Calculated properties

cubic yttria, Ti at the Y position, lowest-energy structure taken separately for each charge
functional: DD-r²SCAN
remark: the supercell may bias an open shell's anisotropy; not checked against measurements
formation energy sensitivity to equibiaxial tensile strain in the (001) plane for the defect with charge 0, ∂E_form/∂ε: 103 meV/%
strain derivative of the defect formation energy for uniaxial stress along [110] (tensile strain positive), charge state 0, minimum over defect orientations: 38 meV/%
rate of change of the formation energy with uniaxial-stress tensile strain along [110], q = 0, highest value over orientations: 46 meV/%

argutite (germania), complex of N at the O position and N at the O position, lowest-energy structure taken separately for each charge
functional: DD-r²SCAN
remark: the supercell may bias an open shell's anisotropy; not checked against measurements
formation energy sensitivity to equibiaxial tensile strain in the (001) plane for the defect with charge 0, ∂E_form/∂ε: -83 meV/%
strain derivative of the defect formation energy for uniaxial stress along [100] (tensile strain positive), charge state 0, minimum over defect orientations: -26 meV/%
rate of change of the formation energy with uniaxial-stress tensile strain along [100], q = 0, highest value over orientations: -17 meV/%